Computed values

A 2D sheet of PtS₂ (two layers, parallel, S over S) was studied in HSE06@PBE, where its ionization potential (IP) equals 6.60 eV.

Ag₂GaAlO₄ (space group P-3m1) was studied in DFT-PBE, where its E_f equals -1.60 eV per atom.